{"formula": "Pb₂S₆ScTa", "sg": "C2/m", "xc": "DFT-PBE", "crystal density [g/cc]": 5.971, "average distance from each atom to its closest neighbor [Å]": 2.556, "lattice parameter a [Å]": 11.79, "lattice parameter b [Å]": 6.922, "c [Å]": 6.983, "lattice angle β of the conventional cell [deg]": 125.7}
{"formula": "O₉Pb₃TiZr₂", "sg": "Pm", "case": "(001) in-plane biaxial strain of +2%, no out-of-plane cell relaxation", "xc": "SevenNet-0+D3(BJ) (machine-learned potential)", "strain energy per atom [meV atom⁻¹]": 7.980, "mean in-plane stress σ∥ (positive = tensile) [GPa]": 4.162}
{"formula": "Nb₂S₅", "sg": "I4/mmm", "case": "pressurized to 7.5 GPa", "xc": "DFT (LDA)", "computed energy gap [eV]": 0.00}
{"formula": "cubic O₄Ru", "xc": "r2SCAN+D3(BJ)", "computed smallest direct gap [eV]": 2.593}
{"formula": "Zr3Si3N8", "sg": "R-3m", "xc": "SevenNet-0 (machine-learned potential)", "softest optical mode frequency at q = 0 (negative if unstable) [cm^-1]": 139.3}
{"formula": "C₃Ge₃Si₄Sn₂", "sg": "P3m1", "case": "+0.8% [1-100] uniaxial strain", "xc": "rev-vdW-DF2", "average Poisson strain [%]": -0.134}
{"formula": "FeMn2CSn", "sg": "P4/mmm", "case": "+1.5% uniaxial strain along [100]", "xc": "DFT-PBE", "mean atomic volume [A^3/atom]": 11.8}
{"formula": "AlInSb₂", "sg": "R3m", "xc": "MACE-MPA-0 (machine-learned potential)", "softest optical mode frequency at q = 0 (negative if unstable) [cm^-1]": 40.49}